| crystal | space group | theory | result |
|---|---|---|---|
| Ni2CuIn | Fm-3m, #225 | SevenNet-0 (machine-learned potential) | energy per atom referenced to the I4/mmm structure 8.71 meV per atom |
| V2Al | I4/mmm, #139 | GGA-PBEsol | product of resistivity and electron mean free path, averaged over directions 10.57 10⁻¹⁶ Ω m²; basal-plane ρλ 7.788 10⁻¹⁶ Ω m²; ρλ along the c-axis 37.01 10⁻¹⁶ Ω m²; Poisson's ratio from the Hill-averaged bulk and shear moduli 0.243; longitudinal sound velocity vl (polycrystalline) 7.511 km s⁻¹; polycrystalline shear wave velocity 4.373 km s⁻¹ |
| CrP2 (chromium diphosphide) | P6_3/mmc, #194 | PET-OMat-S (machine-learned potential) | c44 108.5 GPa; Poisson's ratio from the Hill-averaged bulk and shear moduli 0.267; longitudinal sound velocity vl (polycrystalline) 7.110 km s⁻¹; polycrystalline shear wave velocity 4.010 km s⁻¹; Debye temperature from elastic wave velocities 545.1 K |
| HfScAu8Zn2 | P-1, #2 | optPBE-vdW | ΔEf -0.44 eV/atom |
| HfGeSi2O8 | Immm, #71 | MS2 | V/N 9.3 Å³/atom |
| AgCuBi | C2/m, #12 | GGA-PBEsol | compression modulus 63 GPa |
| ZnCu | P-6m2, #187 | HSE | electronic DOS in a window of about ±0.2 eV centered on the Fermi energy 0.256 states/eV per atom; average electron speed at the Fermi level 12.19 10⁵ m/s |
| Ba2SrZn | P4mm, #99 | HSEsol+SOC | V/N 45.3 Å³/atom |